Simulation summary

CaLaPdSi2 (C2/m)
functional: r²SCAN
field gradient Vzz (Ca): -1.35 ×10²¹ V/m²
field gradient's asymmetry (Ca): 0.08
quadrupole coupling size (Ca): 1.33 MHz
highest NQR line (Ca): 0.285 MHz
field gradient Vzz (La): -6.97 ×10²¹ V/m²
field gradient's asymmetry (La): 0.44